elementary step Ru(C6H6)* + * → Ru* + C6H6* on Ru(10-15) by harmonic transition-state theory on optB88-vdW//rev-vdW-DF2 (remark: the same calculation in rev-vdW-DF2 missed its lab check on barriers) -> log10 of the forward rate constant in s⁻¹ (200 °C) 3.6, log10 of the forward rate constant in s⁻¹ (300 °C) 5.2, log10 of the forward rate constant in s⁻¹ (400 °C) 6.2, log10 of the backward rate constant in s⁻¹ (300 °C, per site at unit coverages) 6.7
SiHBr2* → SiHBr* + Br* on Mo(111) by harmonic transition-state theory on rev-vdW-DF2 (remark: this method missed its lab check on barriers; a reactant or product has no intact minimum; further bonds break past the saddle) -> log10 of the forward rate constant in s⁻¹ (200 °C) 11.5, log10 of the forward rate constant in s⁻¹ (300 °C) 11.8, log10 of the forward rate constant in s⁻¹ (400 °C) 11.9
dissociation AlH(Me-amd)* → AlH* + Me-amd* on the Rh(111) surface, Me-amd: N,N'-dimethylacetamidinate by harmonic transition-state theory on RPBE//rev-vdW-DF2 (remark: DFT didn't follow the whole path) -> log10 of the forward rate constant in s⁻¹ (200 °C) -6.4, log10 of the forward rate constant in s⁻¹ (300 °C) -3.4, log10 of the forward rate constant in s⁻¹ (400 °C) -1.3, log10 of the backward rate constant in s⁻¹ (300 °C, per site at unit coverages) 9.7